BaP4Te2 (space group Pnma), N on the P site, crystallographic site 8d, x/a = 0.07, y/b = 0.01, z/c = 0.46 / r²SCAN+rVV10 with HSE06 band edges (remark: further charges may be stable) / number of unpaired electrons (q = +1) 1 / number of unpaired electrons (q = 0) 0.00 / number of unpaired electrons (q = -2) 0.00
TiO(SO4) (space group Pnma), (100) surface, ending in O over S / r²SCAN / calculated forbidden gap width at the crystal surface 2.38 eV
hexagonal WC (space group P-6m2), dilute Sr solute on W's site / r²SCAN (remark: with a chemical potential of -0.35 eV for the replaced atom) / ΔH_sol (elemental solute reference) 8.44 eV
BiCuPtS3 (space group P212121), Mg on Cu's site / r²SCAN with HSE06 band edges (remark: further charges may be stable) / trap level Et − Ev (+1/0) 1.27 eV / trap depth Ec − Et (+1/0) 0.01 eV
PtPS4 (space group P-1), (01-1) surface plane, S-terminated, with S and 2 S beneath / r²SCAN+rVV10 / mean tensile surface stress (τ11 + τ22)/2 0.1 N/m
Fe(TeO3)F (space group P21/c), (001) surface plane, F-terminated, with FeO beneath, from the bulk band edges / HSE / ionization potential (IP) 9.18 eV
diamminemagnesium chloride (space group C2/m) / r²SCAN+rVV10 / enthalpy of formation -0.97 eV per atom [experimental value: Mg(NH3)2Cl2 (Cmmm): formation enthalpy -895.3 kJ/mol (single crystal)]
defect chalcopyrite HgAl2Se4, Mn on the Al site, on the 2c site with fractional coordinates (0, 0.5, 0.25) / HSE / trap level Et − Ev (+1/0) 0.25 eV / trap depth Ec − Et (+1/0) 2.16 eV / trap level Et − Ev (0/−1) 0.61 eV / trap depth Ec − Et (0/−1) 1.80 eV
Ge(SeO3)2 (space group Pa-3), O-site vacancy / r²SCAN with HSE06 band edges / trap level Et − Ev (+2/+1) 1.42 eV / trap depth Ec − Et (+2/+1) 3.67 eV / trap level Et − Ev (+1/0) 2.50 eV / trap depth Ec − Et (+1/0) 2.59 eV / trap level Et − Ev (0/−1) 4.67 eV / trap depth Ec − Et (0/−1) 0.42 eV
diamond cubic elemental silicon, defect pair of a substitutional As dopant and O at an interstitial site / r²SCAN / association energy (As_Si^{+1} + O_i^{0} ⇌ (As_Si–O_i)^{+1}, positive means attraction) 0.16 eV
zinc blende ZnS (space group F-43m), Al on the Zn site / HSE (remark: further charges may be stable) / trap level Et − Ev (+1/0) 3.33 eV / trap depth Ec − Et (+1/0) 0.04 eV [experimental value: ZnS (zinc blende, F-43m): defect level below the conduction band 0.18 eV (single crystal, for Al, donor, heavily doped, carrier density vs temperature)]
AgIr(SO4)2 (space group C2/m), O-site vacancy, 4i, frac. coords. 0.29 0 0.89, growth conditions minimizing the defect's E_form / r²SCAN with HSE06 band edges (remark: further charges may be stable) / formation energy with the Fermi level at midgap 0.83 eV